Calculated properties

Compound; Symmetry; Theory; Calculated band gap [eV]
LiYAu4; F-43m, No. 216; DFT (r2SCAN); 0.00
Ca3Cu2S2F4; I4/mmm, No. 139; hybrid DFT (HSE06); 3.05